DFT results

Within G0W0 from r2SCAN, PbAuO$_2$ (space group #2) is found to have a calculated E$_g$ (G0W0) of 1.26 eV.
Within G0W0 from r2SCAN, Ga$_2$(SO$_4$)(TeO$_3$)(OH)$_2$ (space group #11) is found to have a calculated E$_g$ (G0W0) of 7.18 eV.